formula  symmetry  case  theory  CBM depth below vacuum [eV]
HfTiSe4  Pc  (010) surface, 6.5 Å film  WC  4.97